DFT results

| Formula | Space group | Case | Method | Remark | Result | experimental value |
|---|---|---|---|---|---|---|
| orthorhombic MgCdHgTe3 (magnesium cadmium mercury telluride) | Imm2, #44 | - | PBEsol | doubtful | one-third of the trace of the high-frequency dielectric tensor 9.322; lattice thermal conductivity at 300 K, averaged over x, y and z 1.560 W/m-K; orientation-averaged phonon thermal conductivity at 300 K for isotopically pure material 1.574 W/m-K; long-wavelength refractive index n_∞ averaged over polarisation directions 3.053 | - |
| tetragonal K4OBrI | I4mm, #107 | - | PBEsol | doubtful | one-third of the trace of the high-frequency dielectric tensor 2.910; long-wavelength refractive index n_∞ averaged over polarisation directions 1.706 | - |
| monoclinic Sr2YAgSe4 (strontium yttrium silver selenide) | P2/m, #10 | P = 2 GPa | PBEsol | doubtful | one-third of the trace of the high-frequency dielectric tensor 7.447; long-wavelength refractive index n_∞ averaged over polarisation directions 2.729 | - |
| monoclinic ordered Cs1.5Rb0.5AgP | Pm, #6 | - | r²SCAN | doubtful | one-third of the trace of the high-frequency dielectric tensor 5.964; long-wavelength refractive index n_∞ averaged over polarisation directions 2.442 | - |
| NaHgBiBr3Cl3 | P1 | - | SOGGA | - | one-third of the trace of the high-frequency dielectric tensor 3.607; long-wavelength refractive index n_∞ averaged over polarisation directions 1.899 | - |
| trigonal intermetallic BaSr2Bi2 | P-3m1, #164 | lattice fixed to that of BaSr2Sb2 | PBEsol | doubtful | one-third of the trace of the high-frequency dielectric tensor 11.51; long-wavelength refractive index n_∞ averaged over polarisation directions 3.392 | - |
| CsPbO6I | P312 | - | LDA | - | one-third of the trace of the high-frequency dielectric tensor 3.368; long-wavelength refractive index n_∞ averaged over polarisation directions 1.835 | - |
| rhombohedral Be3HgS3Se | R3m, #160 | uniaxial [11-20] strain of -2% | PBEsol | doubtful | one-third of the trace of the high-frequency dielectric tensor 6.666; long-wavelength refractive index n_∞ averaged over polarisation directions 2.582 | - |
| tetragonal ScCuS2 (scandium copper sulfide) | P-42_1m, #113 | - | GAM | doubtful | one-third of the trace of the high-frequency dielectric tensor 9.724; long-wavelength refractive index n_∞ averaged over polarisation directions 3.118 | - |
| monoclinic Al2AgLiTeSe3 | Cm, #8 | - | PBEsol | doubtful | one-third of the trace of the high-frequency dielectric tensor 6.523; long-wavelength refractive index n_∞ averaged over polarisation directions 2.554 | - |
| Ba2AgAuO4 | C2/m | - | r2SCAN+D4 | doubtful | one-third of the trace of the high-frequency dielectric tensor 6.808; long-wavelength refractive index n_∞ averaged over polarisation directions 2.609 | - |
| Na3AgAu2C6 | C2/m | - | PBEsol | doubtful | one-third of the trace of the high-frequency dielectric tensor 4.846; long-wavelength refractive index n_∞ averaged over polarisation directions 2.201 | - |
| monoclinic Ag2SiTe3 | P2_1/c, #14 | - | PBEsol | doubtful | one-third of the trace of the high-frequency dielectric tensor 13.50; long-wavelength refractive index n_∞ averaged over polarisation directions 3.675 | - |
| monoclinic BeCdSe2 (beryllium cadmium selenide) | Cm, #8 | P = 1.5 GPa | r2SCAN+D3(BJ)-ATM | - | one-third of the trace of the high-frequency dielectric tensor 6.165; long-wavelength refractive index n_∞ averaged over polarisation directions 2.483 | - |
| triclinic CdKSbBr5Cl | P1, #1 | - | PBEsol | - | one-third of the trace of the high-frequency dielectric tensor 3.800; long-wavelength refractive index n_∞ averaged over polarisation directions 1.949 | - |
| monoclinic Sr3BaAsSbBr2 | Pm, #6 | - | PBEsol | doubtful | one-third of the trace of the high-frequency dielectric tensor 6.527; long-wavelength refractive index n_∞ averaged over polarisation directions 2.555 | - |
| tetragonal LaY4LiS8 (lanthanum yttrium lithium sulfide) | I-4, #82 | - | r²SCAN | - | one-third of the trace of the high-frequency dielectric tensor 7.057; long-wavelength refractive index n_∞ averaged over polarisation directions 2.656; extraordinary minus ordinary refractive index 0.011 | - |
| K2Au2I3Cl | Cm | - | PBEsol | - | one-third of the trace of the high-frequency dielectric tensor 2.768; long-wavelength refractive index n_∞ averaged over polarisation directions 1.664 | - |
| La2CF2 | P-3m1 | - | PBEsol | doubtful | one-third of the trace of the high-frequency dielectric tensor 7.796; lattice thermal conductivity at 300 K, averaged over x, y and z 2.446 W/m-K; lattice thermal conductivity κ_⊥ (normal to c) at 300 K 2.711 W/m-K; κ_L,c(300 K) 1.914 W/m-K; orientation-averaged phonon thermal conductivity at 300 K for isotopically pure material 2.446 W/m-K; long-wavelength refractive index n_∞ averaged over polarisation directions 2.792 | - |
| tetragonal AgCuSc2S4 (silver copper scandium sulfide) | I-42m, #121 | - | r²SCAN | - | one-third of the trace of the high-frequency dielectric tensor 6.753; long-wavelength refractive index n_∞ averaged over polarisation directions 2.599 | - |
| high-temperature BaGeO3 | - | - | r²SCAN | - | one-third of the trace of the high-frequency dielectric tensor 3.074; long-wavelength refractive index n_∞ averaged over polarisation directions 1.753 | BaGeO3 (hexagonal): refractive index = 1.726 (at 589 nm, greatest principal value) |
| Li2PtO3 | C2/m | +2.25% uniaxial strain along [100] | HLE16 | - | one-third of the trace of the high-frequency dielectric tensor 5.285; long-wavelength refractive index n_∞ averaged over polarisation directions 2.299 | - |
| Na2CdSnSe4 | I-4 | - | r2SCAN+D3(BJ) | - | one-third of the trace of the high-frequency dielectric tensor 4.807; long-wavelength refractive index n_∞ averaged over polarisation directions 2.192 | - |
| tetragonal ordered Mg0.2Cd0.8S0.6Te0.4 | I-4m2, #119 | - | PBEsol | doubtful | one-third of the trace of the high-frequency dielectric tensor 6.852; lattice thermal conductivity at 300 K, averaged over x, y and z 3.964 W/m-K; lattice thermal conductivity κ_⊥ (normal to c) at 300 K 4.708 W/m-K; orientation-averaged phonon thermal conductivity at 300 K for isotopically pure material 4.047 W/m-K; long-wavelength refractive index n_∞ averaged over polarisation directions 2.618 | - |